Calculated properties

WNi2Rh in Pnma by DFT-r2SCAN → EFG tensor eigenvalue Vzz for W 8.86 ×10²¹ V/m², W-site field-gradient asymmetry parameter 0.08, EFG tensor eigenvalue Vzz for Rh -2.04 ×10²¹ V/m², Rh-site field-gradient asymmetry parameter 0.60
Ta7Nb2Pd in P-1 by DFT-r2SCAN → optical dielectric constant (real part, 633 nm) -9.5, imaginary part of the dielectric function at 633 nm 19
ordered CuIn0.5Ga1.5 in P-4m2 by DFT-r2SCAN → In quadrupolar coupling constant CQ (absolute value) 25.8 MHz, highest nuclear quadrupole resonance frequency of indium 4.30 MHz
Tl2CdNiF6 in Fm-3m by r2SCAN+U → abs(m_spin) on Ni (SOC) 1.75 μB